Simulation summary

When a Cl atom (bonded to Hf; accepting an H bond from O; Cl-Hf 2.41 Å; one of 2 alike) of intact adsorbed HfCl4 on α-cristobalite SiO2(101) surface with 4.9 single silanol groups per nm² (adsorbed at a surface density of 0.61 × 10¹⁴ per cm²) is calculated with r2SCAN+rVV10, the accepted H-bond length (H···acceptor, O donor) is 2.54 Å and the z − z(top heavy atom of the adsorbate-free surface) is 0.9 Å.